Computed values

tetragonal Cl6 Cs2 W1 (space group #139) was studied in r²SCAN+rVV10, where its highest magnetic moment on any atom equals 1.17 μB and its μ_0M_s equals 0.00 T. Within r²SCAN, tetragonal Co1 Cs1 Fe1 O4 (space group #82) is found to have a highest magnetic moment on any atom of 3.23 μB, a μ_0M_s of 0.00 T and an energy gain of the FM state over the most stable alternative spin configuration of -684 meV per magnetic atom. orthorhombic Ga9 Pd2 U3 (space group #71) was studied in r²SCAN, where its highest magnetic moment on any atom equals 2.67 μB, its μ_0M_s equals 0.00 T, its magnitude of the spin polarization at the Fermi level equals 0.0 % and its energy gain of the FM state over the most stable alternative spin configuration equals -8 meV per magnetic atom. Within r²SCAN, rhombohedral Cr1 Cs1 S2 (space group #166) (remark: the magnetic order is undecided) is found to have a highest magnetic moment on any atom of 2.88 μB, a μ_0M_s of 0.38 T and an energy gain of the FM state over the most stable alternative spin configuration of 0.0 meV per magnetic atom. rhombohedral Fe1 O3 Ra1 (space group #166) was studied in r²SCAN+U, where its highest magnetic moment on any atom equals 3.75 μB, its μ_0M_s equals 0.42 T, its magnitude of the spin polarization at the Fermi level equals 100 % and its energy gain of the FM state over the most stable alternative spin configuration equals -19 meV per magnetic atom. orthorhombic Si1 U2 (space group #63) was studied in r²SCAN, where its highest magnetic moment on any atom equals 1.31 μB, its μ_0M_s equals 0.02 T and its magnitude of the spin polarization at the Fermi level equals 24 %. tetragonal Ba3 Mo2 N2 O5 (space group #139) was studied in r²SCAN, where its highest magnetic moment on any atom equals 0.37 μB, its μ_0M_s equals 0.00 T and its energy gain of the FM state over the most stable alternative spin configuration equals -103 meV per magnetic atom. Within r²SCAN+U, Rb2AgFeCl6 (space group Fm-3m) is found to have a highest magnetic moment on any atom of 4.01 μB, a μ_0M_s of 0.00 T and an energy gain of the FM state over the most stable alternative spin configuration of -48 meV per magnetic atom. Within r²SCAN+U, tetragonal Na1 O6 W2 (space group #107) (remark: the magnetic order is undecided) is found to have a highest magnetic moment on any atom of 0.49 μB, a μ_0M_s of 0.06 T, a magnitude of the spin polarization at the Fermi level of 41 % and an energy gain of the FM state over the most stable alternative spin configuration of 0.0 meV per magnetic atom. Within r²SCAN, monoclinic Cu1 La2 O6 Pt1 (space group #11) is found to have a highest magnetic moment on any atom of 0.53 μB, a μ_0M_s of 0.00 T and an energy gain of the FM state over the most stable alternative spin configuration of -104 meV per magnetic atom. As measured, Co (P63/mmc) has an ordered moment of 1.72 μB (for Co, 0 K, neutron diffraction) and a saturation magnetisation of 1.759 T (300 K). alpha-Co (space group #194) was studied in r²SCAN, where its highest magnetic moment on any atom equals 1.89 μB, its μ_0M_s equals 1.92 T, its magnitude of the spin polarization at the Fermi level equals 68 % and its energy gain of the FM state over the most stable alternative spin configuration equals 140.8 meV per magnetic atom. tetragonal F7 Fe2 Rb1 (space group #123) was studied in r²SCAN+U, where its highest magnetic moment on any atom equals 3.93 μB, its μ_0M_s equals 0.00 T and its energy gain of the FM state over the most stable alternative spin configuration equals -112 meV per magnetic atom. Cr2BrCl3 (space group Pm) was studied in r²SCAN+rVV10, where its highest magnetic moment on any atom equals 3.41 μB, its μ_0M_s equals 0.00 T and its energy gain of the FM state over the most stable alternative spin configuration equals -6 meV per magnetic atom. Within r²SCAN, monoclinic La2 Mn1 O6 Ti1 (space group #14) is found to have a highest magnetic moment on any atom of 4.09 μB, a μ_0M_s of 0.00 T and an energy gain of the FM state over the most stable alternative spin configuration of -9 meV per magnetic atom. rhombohedral Co1 Cu1 La2 O6 (space group #148) was studied in r²SCAN+U, where its highest magnetic moment on any atom equals 2.79 μB, its μ_0M_s equals 0.20 T and its energy gain of the FM state over the most stable alternative spin configuration equals 247 meV per magnetic atom. orthorhombic Co5 Ni2 P1 (space group #63) was studied in r²SCAN, where its highest magnetic moment on any atom equals 2.02 μB, its μ_0M_s equals 1.24 T, its magnitude of the spin polarization at the Fermi level equals 50 % and its energy gain of the FM state over the most stable alternative spin configuration equals 98 meV per magnetic atom. Within r²SCAN+U, triclinic Fe3 O6 V1 (space group #1) is found to have a highest magnetic moment on any atom of 4.01 μB, a μ_0M_s of 0.11 T and an energy gain of the FM state over the most stable alternative spin configuration of -162 meV per magnetic atom. orthorhombic Cs1 Li1 Mn1 O3 (space group #51) was studied in r²SCAN+U, where its highest magnetic moment on any atom equals 2.60 μB, its μ_0M_s equals 0.00 T and its energy gain of the FM state over the most stable alternative spin configuration equals -79 meV per magnetic atom. Within r²SCAN+U, tetragonal Cl6 Mn1 Na1 Rb2 (space group #87) is found to have a highest magnetic moment on any atom of 3.78 μB, a μ_0M_s of 0.17 T and an energy gain of the FM state over the most stable alternative spin configuration of 4 meV per magnetic atom. Within PBEsol, trigonal Al1 Be4 Cr1 (space group #156) is found to have a highest magnetic moment on any atom of 1.74 μB, a μ_0M_s of 0.19 T and a magnitude of the spin polarization at the Fermi level of 44 %. Within r²SCAN+U, orthorhombic Ag1 Mn1 O4 V1 (space group #62) is found to have a highest magnetic moment on any atom of 4.15 μB, a μ_0M_s of 0.00 T and an energy gain of the FM state over the most stable alternative spin configuration of -5 meV per magnetic atom. TaCo8 (space group I4/mmm) was studied in r²SCAN, where its highest magnetic moment on any atom equals 1.71 μB, its μ_0M_s equals 1.35 T, its magnitude of the spin polarization at the Fermi level equals 71 % and its energy gain of the FM state over the most stable alternative spin configuration equals 117 meV per magnetic atom. Within r²SCAN, Fe6RhAs (space group I4/mmm) is found to have a highest magnetic moment on any atom of 2.97 μB, a μ_0M_s of 2.06 T, a magnitude of the spin polarization at the Fermi level of 37 % and an energy gain of the FM state over the most stable alternative spin configuration of 166 meV per magnetic atom. Within PBE, GaTi4S8 (space group F-43m) is found to have a highest magnetic moment on any atom of 0.36 μB, a μ_0M_s of 0.00 T, a magnitude of the spin polarization at the Fermi level of 0.0 % and an energy gain of the FM state over the most stable alternative spin configuration of -12 meV per magnetic atom.